* monoclinic Au8Pd2Y(100) surface in C2/m, 7.2 Å film: r²SCAN+rVV10+SOC work function φ 4.84 eV
* cubic Ga2Ni6N in Fm-3m: MACE-MPA-0 (machine-learned potential) Poisson's ratio νH in the Hill approximation 0.368, longitudinal sound speed in the polycrystalline material 5.215 km s⁻¹, shear sound speed (polycrystalline) 2.384 km s⁻¹, θD from elastic constants 359.2 K
* tetragonal NbBiBa2O6 in I4/m, neutral vacant oxygen site (4-fold site), 40-atom cell, from the pure elements: r²SCAN E_f 4.16 eV
* tetragonal AlInPd2(110) surface in P4/mmm, 8.6 Å film: HISS work function φ 4.69 eV
* MnSiGe in Fmm2: LDA calculated electronic band gap 0.00 eV
* monoclinic TiCuCsSe3 in P21/m: GGA-PBEsol bulk modulus 35 GPa
* monoclinic Al2InBP4 in Pm, neutral vacant aluminum site (site 1 of 2), 32-atom cell, from the pure elements: HSE (remark: doubtful: it includes the strain energy of another functional's geometry) E_f 4.21 eV
* triclinic Ni6Ir2Mn in P-1: r²SCAN (remark: not the ground state) calculated electronic band gap 0.00 eV